ThSnGe (Cmcm), (010) surface by r²SCAN+rVV10 → surface energy 1.6 J m-2